We ran LAK on r2SCAN geometries on an O atom (bonded to 1 In, 1 Ga and 2 Zn; 3.22 Å from the defect) at an O vacancy (charge +2; the missing O was bonded to 2 In and 1 Ga; nearest metals In at 2.4 Å, In at 2.5 Å, Ga at 2.9 Å, Ga at 3.0 Å and Zn at 3.1 Å) in amorphous InGaZnO4 with a low mass density of 5.53 g cm⁻³ (remark: such values missed their lab check; a learned potential made the glass) and found that its ¹⁷O quadrupolar coupling constant C_Q is -2.13 MHz.